DFT results

In2MnTeO8 (Cmmm, #65) | r2SCAN+U | electrons per atom (filled shells, Te 5s) 0.7 | band centre from the valence band top (filled shells, Te 5s) -9.89 eV | electrons per atom (filled shells, Te 5p) 1.2 | band centre from the valence band top (filled shells, Te 5p) -5.80 eV | electrons per atom (filled shells, O 2p) 4.9 | band centre from the valence band top (filled shells, O 2p) -2.65 eV
Ce3NaRb4Se8 (R-3m, #166) | r2SCAN+rVV10 | electrons per atom (filled shells, Rb 4p) 6.0 | band centre from the Fermi level (filled shells, Rb 4p) -11.04 eV | electrons per atom (filled shells, Ce 5d) 2.0 | electrons per atom (filled shells, Ce 4f) 1.0 | band centre from the Fermi level (filled shells, Ce 4f) -0.97 eV | electrons per atom (filled shells, Se 4p) 4.8
Zn3CuY2 (Pmm2, #25) | r²SCAN | electrons per atom (filled shells, Y 4d) 2.5 | band centre from the Fermi level (filled shells, Y 4d) -1.95 eV | electrons per atom (filled shells, Cu 3d) 9.7 | band centre from the Fermi level (filled shells, Cu 3d) -3.10 eV | electrons per atom (filled shells, Zn 3d) 9.9 | band centre from the Fermi level (filled shells, Zn 3d) -7.24 eV
Y3CuZn2 (Cmmm) | r²SCAN | electrons per atom (filled shells, Y 4d) 2.4 | band centre from the Fermi level (filled shells, Y 4d) -1.85 eV | electrons per atom (filled shells, Cu 3d) 9.7 | band centre from the Fermi level (filled shells, Cu 3d) -3.14 eV | electrons per atom (filled shells, Zn 3d) 9.9 | band centre from the Fermi level (filled shells, Zn 3d) -7.26 eV
RhMnNbTi (P4mm, #99) | r²SCAN | electrons per atom (filled shells, Rh 4d) 8.3 | band centre from the Fermi level (filled shells, Rh 4d) -3.33 eV
MnPtGeO6 (P-31c) | r2SCAN+U | electrons per atom (filled shells, Mn 3d) 4.8 | band centre from the valence band top (filled shells, Mn 3d) -4.81 eV | electrons per atom (filled shells, Pt 5d) 7.5 | band centre from the valence band top (filled shells, Pt 5d) -4.25 eV | electrons per atom (filled shells, Ge 4s) 0.6 | band centre from the valence band top (filled shells, Ge 4s) -8.39 eV
Zr4Al11Ge (Pmmm) | r²SCAN | electrons per atom (filled shells, Zr 4d) 3.5 | band centre from the Fermi level (filled shells, Zr 4d) -2.53 eV | electrons per atom (filled shells, Al 3p) 2.1 | band centre from the Fermi level (filled shells, Al 3p) -3.85 eV | electrons per atom (filled shells, Ge 4s) 1.3 | band centre from the Fermi level (filled shells, Ge 4s) -9.44 eV
C16H8Br2O4 (C2/c) | r2SCAN+rVV10 | electrons per atom (filled shells, C 2p) 2.7 | band centre from the valence band top (filled shells, C 2p) -5.24 eV | electrons per atom (filled shells, H 1s) 0.7 | band centre from the valence band top (filled shells, H 1s) -7.16 eV | electrons per atom (filled shells, O 2p) 4.1 | band centre from the valence band top (filled shells, O 2p) -5.83 eV
Ir4Nb3Mg (P4/mmm, #123) | r²SCAN | electrons per atom (filled shells, Nb 4d) 4.1 | band centre from the Fermi level (filled shells, Nb 4d) -2.89 eV | electrons per atom (filled shells, Ir 5d) 8.0 | band centre from the Fermi level (filled shells, Ir 5d) -3.11 eV
Nb2SnBa3O9 (P-3m1, #164) | r²SCAN | electrons per atom (filled shells, Nb 4d) 2.6 | band centre from the valence band top (filled shells, Nb 4d) -5.49 eV | electrons per atom (filled shells, O 2p) 5.0 | band centre from the valence band top (filled shells, O 2p) -4.13 eV
KLiCrCl6 (C2) | r2SCAN+U+rVV10 | electrons per atom (filled shells, K 3p) 6.0 | band centre from the valence band top (filled shells, K 3p) -11.31 eV | electrons per atom (filled shells, Cr 3d) 4.4 | band centre from the valence band top (filled shells, Cr 3d) -2.51 eV | electrons per atom (filled shells, Cl 3p) 5.5 | band centre from the valence band top (filled shells, Cl 3p) -1.55 eV
C5H11Cl3GaN (P-1, #2) | r2SCAN+rVV10 | electrons per atom (filled shells, Ga 4p) 0.9 | band centre from the valence band top (filled shells, Ga 4p) -2.26 eV | electrons per atom (filled shells, C 2p) 3.1 | band centre from the valence band top (filled shells, C 2p) -3.20 eV | electrons per atom (filled shells, Cl 3p) 5.4 | band centre from the valence band top (filled shells, Cl 3p) -1.07 eV